{"formula": "Ca6Zn2Al", "sg": "Immm", "xc": "r²SCAN", "net moment [μB per atom]": 0.01}